## reaction Ir(C2H4)2(acac)* → Ir(C2H4)2* + acac* on Ir(111) precovered with 5.6 CO per nm², 1.61 nm² cell, acac: acetylacetonate
harmonic transition-state theory on RPBE//rev-vdW-DF2 results
remark: DFT didn't follow the whole path; may be too fast, as any rise to the separated fragments isn't counted
log10 of the reaction probability per collision from the gas (300 °C, if the layer doesn't block it): -32.9

## CH3OH(ads) → CH2OH(ads) + H(ads) on Rh(111) at an O precoverage of 11.9 nm⁻², surface cell area 1.01 nm²
harmonic transition-state theory on rev-vdW-DF2 results
remark: this method missed its lab check on clean surfaces' barriers; the barrier may be too high, as the path starts above the reactants' lowest state; any barrier to entering the layer is left out
log10 of the reaction probability per collision from the gas (300 °C, if the layer doesn't block it): -5.7

## reaction MoCp(CO)2(NO)* → Mo(CO)2(NO)* + (Cp)* on Mo(321) precovered with 10.8 NH per nm², surface cell area 1.67 nm²
harmonic transition-state theory on rev-vdW-DF2 results
remark: this method missed its lab check on clean surfaces' barriers; the barrier may be far too high, as the path may not begin at the reactant's lowest pose; only an estimate, as no saddle converged; may be too fast, as any rise to the separated fragments isn't counted
log10 of the reaction probability per collision from the gas (300 °C, if the layer doesn't block it): -9.2

## *CH3CH(CH3)OH → *CH3CH(CH3)O + *H on CH2CHCHCH2*-precovered Ru(0001), 2.0 CH2CHCHCH2* nm⁻², surface cell area 1.02 nm²
harmonic transition-state theory on rev-vdW-DF2 results
remark: this method missed its lab check on clean surfaces' barriers; any barrier to entering the layer is left out; may be too fast, as any rise to the separated fragments isn't counted
log10 of the reaction probability per collision from the gas (300 °C, if the layer doesn't block it): -0.9